Calculated properties

crystal	space group	theory	remark	highest zone-center phonon frequency [cm⁻¹]
MgSnCl6	R-3	PBEsol+D3	without LO-TO splitting	304
Co6CuAu	P2/m	PET-OMat-S (machine-learned potential)	without LO-TO splitting	277
C4F12O5Sb2	C2/c	HSE06+D3(BJ)	without LO-TO splitting	1716
Mn2FeSi	I4/mmm	LDA	without LO-TO splitting	387
V3C	Pnma	PET-OMAD-S (machine-learned potential)	doubtful: it relaxed to a cell whose proportions differ from the given one's by over 8%; without LO-TO splitting	630
AgCu3Al6	P3m1	PET-OMat-S (machine-learned potential)	without LO-TO splitting	334
PbB2ZrO6	R-3	PBEsol	without LO-TO splitting	1222
K2LaRuO6	Fm-3m	MACE-MPA-0 (machine-learned potential)	without LO-TO splitting	741